First-principles data

| Crystal | Symmetry | Case | Functional | Remark | Maximum zone-center phonon frequency (no LO-TO splitting) [cm^-1] |
|---|---|---|---|---|---|
| WPt₂ | Immm, No. 71 | - | HSE12 | without LO-TO splitting | 197 |
| ilmenite-type CaPbO3 | R-3 | - | DFT (r2SCAN) | without LO-TO splitting | 553 |
| A15 V₃Au | - | +0.8% isotropic strain within the (110) plane | hybrid DFT (HSE06) | without LO-TO splitting | 275 |
| Ag₃AsO₄ | P-43n, No. 218 | +1% isotropic strain within the (001) plane | PET-OMAD-S (machine-learned potential) | without LO-TO splitting | 728 |
| N3SO2F | Cc | at 1.5 GPa | HSE06+D3(BJ) | without LO-TO splitting | 2366 |
| RbGaTe2 | I4/mcm | - | hybrid DFT (HSE06) | without LO-TO splitting | 229 |
| KGaSe₂ | C2/c, No. 15 | +2.4% isotropic strain within the (001) plane | DFT (r2SCAN) | without LO-TO splitting | 285 |
| Y₂AlSi₂ | Immm, No. 71 | - | PET-OMAD-S (machine-learned potential) | without LO-TO splitting | 387 |
| Ti3GaB | Pm-3m | - | HSE12 | without LO-TO splitting | 760 |
| Sr₃SeO₆ | R-3, No. 148 | - | PET-OMat-S+D3(BJ) (machine-learned potential) | without LO-TO splitting | 692 |
| InGa₃PBi₃ | P3m1, No. 156 | - | DFT (r2SCAN) | without LO-TO splitting | 304 |
| BaCaSr₄In₂O₂ | I4/mmm, No. 139 | sheared by +1.12% between the [001] and [100] axes | DFT-PBEsol | without LO-TO splitting | 302 |
| Pt2Mo-type VNi2 | Immm | - | DFT-PBEsol | without LO-TO splitting | 279 |
| CaSc₂ZrO₆ | R3, No. 146 | - | DFT-PBEsol | without LO-TO splitting | 651 |
| SrMg₂Se₃ | Immm, No. 71 | lattice fixed to that of CaMg₂Se₃ | SG4 | without LO-TO splitting | 267 |
| SrPtO₃ | Imma, No. 74 | -2% isotropic strain within the (100) plane | MACE-MPA-0 (machine-learned potential) | without LO-TO splitting | 574 |